First-principles data

Compound & Space group & Case & Functional & Remark & Result \\
\hline
Si & - & complex formed by a Cl interstitial and a substitutional Ge dopant (Cl$_{\mathrm{i}}$–Ge$_{\mathrm{Si}}$), charge +1, C1 symmetry & PBEsol at r²SCAN's lattice & may depend on the cell's size and k-points & average distance between the defect Cl atom and 2 neighboring Si atoms 2.167 Å \\
amorphous In-Ga-Zn oxide (In:Ga:Zn = 2:2:1) & - & O atom (bonded to 3 In and 1 Ga; 2.94 Å from the defect) at interstitial H (charge -1; as H on metal; nearest metals Ga at 1.6 Å, In at 1.9 Å, Ga at 2.7 Å, Zn at 3.1 Å and Ga at 3.2 Å) & HSE06 on r²SCAN geometries & such values missed their lab check; a learned potential made the glass; usually not the lowest form at this charge; the sign means little, as η is near 1 & ¹⁷O quadrupole coupling C_Q (eQV_zz/h) 3.13 MHz \\
M-phase (P21/c) HfO$_2$ (001) film with 4 layers of metal ions and vacuum on both sides & - & with 2 × (O replaced by 2 F) on each face per 26 Å² cell & HSE06 on r²SCAN+rVV10 geometries & not checked against measurements & E$_{surf}$ (mean of both faces, relative to the crystal and free HF and H2O at 0 K) -0.97 J/m2; relative energy (references: monoclinic P21/c bulk, free HF and free H$_2$O, 0 K) -397.6 meV per cation; E$_{sub}$ per substitution of 2 F for one O on the pristine slab, using HF and producing H$_2$O (negative when energetically favoured) -2.101 eV; magnitude of the vacuum potential step across the slab 0.00 eV; ionisation potential shift relative to the clean slab (measured from the bulk valence band maximum, averaged over the two faces) 1.84 eV \\
4H-SiC(0001), with one H on each top Si atom, after adsorbing 4.1 H per nm² & - & 0.98 nm² cell & HSE06//r²SCAN+rVV10 & a rebuilt layer, which a real surface needn't reach; on the hexagonally stacked one of this polytype's two terraces; r2SCAN+rVV10 missed its lab check on level shifts & change in vacuum level on surface modification, aligned to the potential in the slab interior -0.47 eV \\
gaseous GaH2(OH) & - & name: dihydrido(hydroxo)gallium & r²SCAN-D4//ωB97X-D3(BJ) & not checked against measurements & vertical ionization potential 10.81 eV; adiabatic ionisation energy 10.33 eV; adiabatic EA 0.27 eV; negative-ion vertical detachment energy 1.06 eV \\
amorphous In-Ga-Zn-O (In:Ga:Zn = 4:1:1) & - & O atom (bonded to 3 In and 1 Zn; 2.49 Å from the defect) at an O vacancy holding one H (charge -1; as H on metal; the missing O was bonded to 1 In and 2 Ga; nearest metals Zn at 1.7 Å, In at 1.8 Å, In at 2.3 Å, In at 2.4 Å and Ga at 3.5 Å) & DFT (r2SCAN) & not checked against measurements; a learned potential made the glass; metals trap two of the electrons, and in HSE06 such forms are almost never as stable as charge +1; without the cell's charged background, about 0.2 eV higher per unit of positive charge; with the core hole its sign may differ & initial-state O 1s core-level shift (CLS) from the mean O binding energy in the defect-free film 0.36 eV; O 1s binding energy shift in the initial-state approximation, relative to the same atom without the defect 0.26 eV \\
amorphous In-Ga-Zn oxide (In:Ga:Zn = 4:2:3) & - & O atom (bonded to 2 In and 1 Ga; 3.39 Å from the defect) at an O vacancy holding two H (charge +2; as one H on metal and a hydroxyl; the missing O was bonded to 3 In; nearest metals In at 2.1 Å, In at 2.5 Å, Zn at 2.8 Å, In at 2.9 Å and Zn at 3.4 Å) & DFT (r2SCAN) & not checked against measurements; a learned potential made the glass; without the cell's charged background, about 0.2 eV higher per unit of positive charge; with the core hole its sign may differ & initial-state O 1s core-level shift (CLS) from the mean O binding energy in the defect-free film 0.22 eV; O 1s binding energy shift in the initial-state approximation, relative to the same atom without the defect 0.10 eV \\
gas-phase reaction BCl2(SH) → BCl2 + SH & - & - & a collision-limit estimate on ωB97M(2)//PBE0-D3(BJ) & not checked against measurements & log10 of the upper limit to the high-pressure-limit rate constant (s⁻¹) at 200 °C -30.8; log10 of the upper limit to the high-pressure-limit rate constant (s⁻¹) at 300 °C -22.4; log10 of the upper limit to the high-pressure-limit rate constant (s⁻¹) at 400 °C -16.4 \\
Si-terminated IrSi(011) slab with one Cu atom substituted for Si in its uppermost atomic plane & - & axes b < a < c & BEEF-vdW on rescaled rev-vdW-DF2 geometries & the same calculation in rev-vdW-DF2 missed its lab check on pure metals & Cu_Si defect formation energy with chemical potentials from solid Cu and solid Si 1.68 eV; solute segregation energy (zero at the corresponding site 4.5 Å deep, negative where this site is more stable) -0.83 eV \\
Be + Mo system (two neutral atoms in free space) & - & lowest electronic state found, head-on collision, by centre-of-mass energy & scalar-relativistic PBE0 & not checked against measurements & classical turning point at 1000 eV 0.3528 Å; classical turning point at 3000 eV 0.2109 Å \\
tetragonal (P42/nmc) ZrO2 with Ga on 6.25% of the cation sites and compensating vacancies on 1.56% of the O sites & - & clamped to the polar phase's (111) plane at +1% biaxial strain, in its own lowest orientation, one quasi-random Zr30Ga2O63 cell & r²SCAN+rVV10 & this method missed its lab check & average low-frequency dielectric constant at constant strain 50.2; strain-clamped static relative permittivity normal to the film, c axis at about 55° to the normal 35.9; lowest principal low-frequency permittivity at constant strain, electronic plus ionic 19.1; ε$_2$^S (static, ε$_1$^S ≤ ε$_2$^S ≤ ε$_3$^S, principal values) 47.6; highest principal static k value at fixed strain 83.7 \\
amorphous In-Ga-Zn-O (In:Ga:Zn = 2:1:2) & - & In atom (with a share of the trapped electrons; neighbours O at 2.15, 2.18 and 2.46 Å; nearest metal In at 2.81 Å; 2.0 Å from the defect) at an O vacancy (charge 0; the missing O was bonded to 2 In and 2 Zn; nearest metals In at 2.0 Å, In at 2.2 Å, Zn at 2.6 Å, Zn at 3.1 Å and In at 3.7 Å) & HSE06 on r²SCAN geometries & such values missed their lab check, which had only other elements; a learned potential made the glass; it may ionize in a larger cell & ¹¹⁵In NMR quadrupolar coupling parameter C_Q -394 MHz; quadrupole asymmetry parameter η 0.59 \\
bare, unpassivated (110) RuAl & - & Si atom (bonded to 3 H and N) of intact adsorbed SiH3(NiPr2), coverage 1.00 per nm² & RPBE ΔSCF on r²SCAN+rVV10 geometries & not checked against measurements; at best metastable, as a reacted form is lower; the hole is probably overscreened in this small cell; a charge-transfer final state, so the main line may lie higher & ΔBE(Si 2p3/2) vs. Si bonded to 3 H and N in SiH$_3$(NiPr$_2$)(g) (adsorbate-free surface work function added) -0.63 eV \\
monoclinic ZrO$_2$ & P2$_1$/c & N interstitial (N$_{\mathrm{i}}$), charge +3, C1 symmetry, local vibrational mode: the 3rd highest of 3 & HSE06 at r²SCAN's lattice & its lab check passed, but had no case like this & ν$_{harm}$ 911 cm-1 \\
hydroxylated α-quartz SiO$_2$(0001) (9.7 geminal silanols/nm²) & - & etch step (*O)2SiF2 + H2(g) → (*O)SiHF2 + *OH (H2 breaking the Si-O back bond), 1.44 nm² cell & r²SCAN+rVV10 & this method missed its lab check on barriers; a higher saddle may lie on the way; a lower path may exist & intrinsic activation barrier (referenced to the adsorbed reactants) 2.49 eV; TS energy relative to isolated reactants 2.41 eV; E$_a$ (reverse) 1.40 eV \\
P21/c HfO$_2$ with 3.12% of the cations replaced by Si and 3.12% by Sn & - & stress-free, one quasi-random Hf30SiSnO64 cell & DFT (LDA) & - & average low-frequency dielectric constant at constant strain 17.7; lowest principal low-frequency permittivity at constant strain, electronic plus ionic 14.7; ε$_2$^S (static, ε$_1$^S ≤ ε$_2$^S ≤ ε$_3$^S, principal values) 17.9; highest principal static k value at fixed strain 20.5 \\
vacant O site near the boundary between non-crystalline HfO$_2$ and non-crystalline In$_3$GaZn$_2$O$_8$ & - & 2.8 Å into the amorphous In3GaZn2O8 from interface 2, at a site bonded to 3 In + 1 Zn & hybrid DFT (HSE06) & one site in one model; shallow levels aren't counted; a lower structure may be missing & stable charge state at the a-In$_3$GaZn$_2$O$_8$ VBM 2 e; thermodynamically stable charge state for E$_F$ at the a-In$_3$GaZn$_2$O$_8$ CBM 0.00 e \\
hydroxylated β-Ga2O3(010), with 5.8 terminal OH and 5.8 bridging OH per nm² & - & etch step *Ga + *OH + HF(g) → *Ga-F + H2O(g) (HF turning OH into H2O), 1.37 nm² cell & r²SCAN+rVV10 & - & vibrational zero-point correction to ΔE‡ with respect to the pre-reaction adsorption complex -0.01 eV; ZPE(TS) − ZPE(separated reactants) 0.04 eV; vibrational zero-point correction to ΔE$_{ads}$ of the unreacted molecule 0.05 eV; zero-point energy correction to the reaction energy from separated reactants to separated products 0.00 eV \\
Si at the Σ5 (310)[001] symmetric tilt grain boundary in bcc Mo & - & 1.27 solute atoms per nm² & RPBE & the same calculation in r2SCAN missed its lab check & E$_{seg}$ at the most stable site (reference: most stable site in bulk Mo, negative = bound) -0.53 eV \\
second intermediate in the aqueous cleavage of the Si-Si bond of SiH2(OH)-SiH2OH (a cluster model of silicon) by OH⁻ & - & 3 further explicit waters, etchant at 1 mol/L, associative path; at this point: with the bond broken and a new group on the center & B3LYP-D4/C-PCM & - & length of the Si–Si bond to the leaving group 4.138 Å \\
reaction Rh(MeCp)* + H* → Rh* + MeCpH* on Rh(111) & - & MeCpH: 1-methylcyclopentadiene & optB88-vdW//rev-vdW-DF2 & the same calculation in rev-vdW-DF2 missed its lab check; the saddle is only one stage's, and another may be higher; DFT didn't follow the whole path & E$_{TS}$ − E$_{IS}$, with the reactants adsorbed separately as the initial state 1.30 eV \\
AlB2-type TaB2 & P6/mmm & r2SCAN structure & r²SCAN + Boltzmann transport with a constant mean free path & this method missed its lab check & apparent carrier concentration from the magnitude of the mean Hall coefficient at 295 K 5.53 ×10²² cm⁻³; Hall mobility at 295 K divided by the mean free path in nm 1.97 cm²/(V s) \\
amorphous Al$_2$O$_3$ surface at a coverage of 7.2 OH per nm² & - & F atom (in a molecule with no bond to the surface; bonded to S; F-S 1.55 Å; one of 2 alike) of intact adsorbed SF4, coverage 0.90 per nm² & PBEsol ΔSCF on r²SCAN+rVV10 geometries & its lab check passed, but had no case like this; one small patch, and a learned potential made the glass; the surface is metastable, as it has a lower form; partly dissociated, with a bond stretched by over 18%; at best metastable, as a reacted form is lower; less sure, as electrons probably drifted into a level that the hole pulls down & F 1s core-electron binding energy (CEBE) from the adsorbate-free substrate's vacuum level on a scale anchored to one measured line 694.37 eV \\
sinoite (Si$_2$N$_2$O) & - & Ga interstitial (Ga$_{\mathrm{i}}$), in the lowest form on its migration path & hybrid DFT (HSE06) & not checked against measurements & minimum eigenvalue of the elastic dipole tensor P(q = +1), electron chemical potential at the VBM (positive for a defect that expands the host) 4.5 eV; intermediate principal double-force moment of the defect (elastic dipole, positive = expansive), charge +1, Fermi level at the top of the valence band 4.5 eV; highest principal component of the elastic dipole tensor, P$_{max}$ (charge state +1, Fermi level at the valence band maximum, positive for expansion of the host) 10.1 eV \\
a 4-layer stack of BN in Ab Ca Ac Cb stacking & - & sites lettered from the bottom, anions in capitals & r²SCAN+rVV10 & not checked against measurements & change in average atomic-site electrostatic potential from layer 1 to layer 2 (numbered from the bottom up) -91.3 mV; interlayer electron transfer from layer 1 up to layer 2 2.96 ×10¹² cm⁻²; change in average atomic-site electrostatic potential from layer 2 to layer 3 (numbered from the bottom up) 0.0 mV; interlayer electron transfer from layer 2 up to layer 3 0.00 ×10¹² cm⁻²; change in average atomic-site electrostatic potential from layer 3 to layer 4 (numbered from the bottom up) 91.3 mV; interlayer electron transfer from layer 3 up to layer 4 -2.96 ×10¹² cm⁻² \\
the gas-phase reaction GeF4 → GeF3 + F & - & - & a collision-limit estimate on ωB97M(2)//PBE0-D3(BJ) & not checked against measurements & log10 of the upper limit to the high-pressure-limit rate constant (s⁻¹) at 200 °C -38.9; log10 of the upper limit to the high-pressure-limit rate constant (s⁻¹) at 300 °C -28.9; log10 of the upper limit to the high-pressure-limit rate constant (s⁻¹) at 400 °C -22.0 \\
SiCl$_2$CH$_3$ adsorbate on the silicon-terminated (112) face of tetragonal-phase WSi$_2$ & - & - & rev-vdW-DF2 & some starts fell apart, so it may be short-lived & sum of net atomic Bader charges over the adsorbate -0.13 e; Δφ on adsorption at 1.24 nm² per adsorbate 0.08 eV; harmonic ν$_{max}$ of the adsorbate 3032 cm-1 \\
Ir$_4$Ca$_3$Si$_4$ & I$\bar{4}$3m & r2SCAN structure & LAK & - & product of bulk resistivity and electron mean free path, ρ₀λ, for constant mean free path 33.2 ×10⁻¹⁶ Ω m² \\
3-layer stack of WSi2N4 in AbBcBbA BcCaCcB AbBcBbA stacking & - & sites lettered from the bottom, anions in capitals & DFT (LDA) & not checked against measurements; the LDA lacks long-range dispersion & interlayer binding energy per interface 9.75 meV/Å² \\
amorphous InGaZnO$_4$ surface at a coverage of 6.9 OH per nm² & - & O atom (bonded to C and Si; accepting an H bond from O; one of 3 alike) of intact adsorbed Si(OEt)4, coverage 0.86 per nm² & HSE06 ΔSCF on r²SCAN+rVV10 geometries & not checked against measurements; one small patch, and a learned potential made the glass; the surface is metastable, as it has a lower form; partly dissociated, with a bond stretched by over 18%; a bond of the surface opens & O 1s core-electron binding energy shift (ΔCEBE) relative to O bonded to C and Si in the free TEOS molecule -1.44 eV \\
PdLaSb & P6$_3$/mmc & r2SCAN structure & HSE06 + Boltzmann transport with a constant mean free path & not checked against measurements; without dispersion, so weakly bound layers or chains may lie too far apart; its Fermi surface is small, so slight doping could change this greatly & transverse Lorentz-force magnetoresistance Δρ/ρ (mean over three axes, B × MFP = 100 T nm) 2.8 %; transverse Lorentz-force magnetoresistance Δρ/ρ (mean over three axes, B × MFP = 1000 T nm) 120 %; longitudinal orbital magnetoresistance Δρ/ρ at Bℓ = 100 T nm, averaged over three axes 0.52 %; longitudinal orbital magnetoresistance Δρ/ρ at Bℓ = 1000 T nm, averaged over three axes 5.6 % \\
Al(dmap)(CH3) adsorbed on Al/Ni-terminated NiAl(110) & - & dmap: 1-dimethylamino-2-propoxide & rev-vdW-DF2 & this method missed its lab check & formation energy with Al(s), CH$_4$(g), H$_2$O(g), NH$_3$(g) and H$_2$(g) as reference species 1.89 eV \\